| Crystal | Case | Theory | Remark | Total energy (enthalpy under pressure) referenced to AbA BcB stacking [meV per unit cell] | Interlayer distance between facing atomic planes [angstrom] |
|---|---|---|---|---|---|
| a bilayer of MoSSe (Se-Mo-S from the bottom) on MoSSe (S-Mo-Se from the bottom) midway between AbA BcB and AbA CaC stacking | under a vertical pressure of 4 GPa, sites lettered from the bottom, anions in capitals | LDA | not checked against measurements | 45.27 | 2.901 |